First-principles data

| formula | space group | case | theory | remark | E_ads(dissociated H2O, adjacent fragments, MLIP//MLIP) [eV] |
|---|---|---|---|---|---|
| Mg3V2O8 | Cmce, no. 64 | (110) face | PET-MAD, on structures that it relaxed and DFT didn't | on (110), O next to Mg, H to O | -1.55 |
| Y2CdGa3Ge | P-3m1 | (0001) surface | PET-MAD, on structures that it relaxed and DFT didn't | on (0001), O next to Cd, H to Ge | -0.29 |